Task: estimate the DFT-LDA result for a two-dimensional crystal of vanadium(IV) telluride (bilayer, one layer rotated by 180°, Te directly above V).
Answer: highest spin moment of any atom 0.744 μ_B

Q: What does GGA-PBE give for trigonal Gd2LaYO6 in P3m1 (superlattice period 1 + 1)?
A: The highest spin moment of any atom is 6.882 μ_B.

Task: estimate the r²SCAN result for hexagonal Cs2V2I3Br3 in P-6m2 (superlattice period 1 + 1).
Answer: highest spin moment of any atom 2.580 μ_B

Task: estimate the r2SCAN+rVV10 result for hexagonal CsVBr3 in P63/mmc (remark: not the ground state).
Answer: highest spin moment of any atom 2.649 μ_B
In experiments on it, the ordered moment is 1.87 μB (CsNiCl3 type, for V, neutron diffraction).

Q: What does r²SCAN give for orthorhombic HfVO4 in Cmmm (superlattice period 1 + 1)?
A: The highest spin moment of any atom is 1.022 μ_B.

Q: What does GGA-PBE give for hexagonal Co3Ag in P63/mmc?
A: The highest spin moment of any atom is 1.765 μ_B.

Q: What does PBE+D3(BJ) give for a two-dimensional crystal of nickel dibromide (2L, θ = 0°, Br aligned over a deeper Br atom)?
A: The highest spin moment of any atom is 1.369 μ_B and the interlayer binding energy of the bilayer is 0.243 J/m².

Q: What does GGA-PBEsol give for SrEuTl4 in P-6m2 (1 + 1 superlattice)?
A: The highest spin moment of any atom is 6.622 μ_B.